Task: estimate the r2SCAN+rVV10//rev-vdW-DF2 result for conversion of the ring species cyclo[CH2CH2CH2CH2CHCH]* to cyclo[CH2CH2CH2CHCHCH]* with release of H* onto Pt(111) (remark: the same calculation in rev-vdW-DF2 missed its lab check).
Answer: activation energy from the adsorbed reactant 0.50 eV and E_TS − E(gas-phase reactant) -1.34 eV

Q: What does r2SCAN+rVV10//rev-vdW-DF2 give for H2* dissociation to 2 H* on tetragonal-phase WSi2(112) (Si-terminated, 12.1 O/nm² precoverage) (surface cell area 1.24 nm²) (remark: the same calculation in rev-vdW-DF2 missed its lab check on clean surfaces' barriers; the surface itself rearranges; the barrier may be too high, as the path starts above the reactants' lowest state; the layer rearranges into a higher form than its reference, and a lower one may exist; may include a further rebuilding of the surface)?
A: The activation energy from the adsorbed reactant is 0.72 eV.

Q: What does r2SCAN+rVV10//rev-vdW-DF2 give for the reaction Rh(Me-amd)(CO)2* → Rh(CO)2* + Me-amd* on Rh(111) precovered with 10.2 Si per nm² (1.57 nm² cell, Me-amd: N,N'-dimethylacetamidinate) (remark: the same calculation in rev-vdW-DF2 missed its lab check on clean surfaces' barriers; the surface itself rearranges; the slab's lower magnetic state isn't used)?
A: The activation energy from the adsorbed reactant is 0.15 eV and the E_TS − E(gas-phase reactant) is -4.02 eV.

Q: What does rev-vdW-DF2 give for the reaction CH3NC(CH2)NCH2* → CH3NC(CH2)N* + CH2* on Al/Cu-terminated η2-CuAl(001) (axes b < c < a) (remark: this method missed its lab check)?
A: The activation energy from the adsorbed reactant is 1.52 eV.

Task: estimate the optB88-vdW//rev-vdW-DF2 result for the reaction Ni(acac)2* → Ni(acac)* + acac* on Al/Ni-terminated NiAl(110) precovered with 7.3 CH3 per nm² (1.64 nm² cell, acac: acetylacetonate) (remark: the same calculation in rev-vdW-DF2 missed its lab check on clean surfaces' barriers; the layer rearranges into a higher form than its reference, and a lower one may exist; getting through the layer probably has a higher barrier; DFT didn't follow the whole path).
Answer: activation energy from the adsorbed reactant 0.30 eV and E_TS − E(gas-phase reactant) -0.83 eV

Q: What does optB88-vdW//rev-vdW-DF2 give for the reaction HCOOH* → CHOH* + O* on Ru(10-15) precovered with 1.2 DMPD per nm² (1.69 nm² cell, dmpd: 2,4-dimethylpentadienyl) (remark: the same calculation in rev-vdW-DF2 missed its lab check on clean surfaces' barriers)?
A: The activation energy from the adsorbed reactant is 0.83 eV and the activation barrier for the back reaction starting from separately adsorbed products is 1.51 eV.

Q: What does rev-vdW-DF2 give for the reaction Hf(N(CH3)2)3(NH2)* → Hf(N(CH3)2)3(NH)* + H* on Hf/N-terminated HfN(100) (remark: this method missed its lab check)?
A: The activation energy from the adsorbed reactant is 1.28 eV.

Task: estimate the rev-vdW-DF2 result for the reaction Co(acac)3* → Co(CH3C(O)CHC(CH2)O)(acac)2* + H* on Co/Si-terminated CoSi(100) precovered with 1.3 acac per nm² (1.56 nm² cell, acac: acetylacetonate) (remark: this method missed its lab check on clean surfaces' barriers).
Answer: activation energy from the adsorbed reactant 0.82 eV

Task: estimate the RPBE//rev-vdW-DF2 result for CH3CH(CH3)NH* → CH3CH(CH3)N* + H* on Co/Si-terminated CoSi2(110).
Answer: activation energy from the adsorbed reactant 1.16 eV

Task: estimate the optB88-vdW//rev-vdW-DF2 result for the reaction NH2NH* → NH2* + NH* on Ni(111) (remark: the same calculation in rev-vdW-DF2 missed its lab check).
Answer: activation energy from the adsorbed reactant 0.61 eV

Task: estimate the RPBE//rev-vdW-DF2 result for the reaction NiCp(NO)* → Ni(NO)* + (Cp)* on Ni-terminated δ-Ni2Si(100) (axes b < a < c) (remark: an adsorbate's ring lies on the surface, and has nearly left its metal).
Answer: activation energy from the adsorbed reactant 1.00 eV

Q: What does rev-vdW-DF2 give for the splitting of surface-bound AlI3 into surface-bound AlI2 and I on the Al/Ir-terminated (110) face of IrAl already carrying 2.9 PF3 adsorbates per square nanometer (surface cell area 1.02 nm²) (remark: this method missed its lab check on clean surfaces' barriers; an adsorbed state may be short-lived; the saddle has no imaginary mode on a rigid slab; the layer rearranges into a higher form than its reference, and a lower one may exist)?
A: The activation energy from the adsorbed reactant is 0.07 eV.